At the HSE06 fit to orders level, trigonal CrMoO3 (P-3) (transition: Néel) shows a MFA antiferromagnetic ordering temperature T_N by total-energy mapping with the HSE06 hybrid functional of 2413 K and a Curie-Weiss temperature from HSE06 energy mapping of -904 K.